We ran r²SCAN on LaAgInGa₂ (I-4m2, #119) and found that its K0 is 77 GPa.

When LaIr₂Zn₄ (P4₂/mnm, #136) is calculated with r²SCAN, the K0 is 121 GPa.

We ran r2SCAN+U on Ni5P6TeO24 (R3) and found that its K0 is 116 GPa.

We ran r²SCAN on Ta6Co16Si7 (Fm-3m) and found that its K0 is 244 GPa.

When C₁₀H₁₁BrClNO₃ (P2₁, #4) is calculated with r2SCAN+rVV10, the K0 is 16 GPa.

We ran r²SCAN on rock-salt TmAs (Fm-3m) and found that its K0 is 87 GPa.

We ran r²SCAN on ZrIrPdIn (F-43m, #216) and found that its K0 is 179 GPa.

We ran r²SCAN on Ti₂Cr₃Mn (R-3m, #166) and found that its K0 is 189 GPa.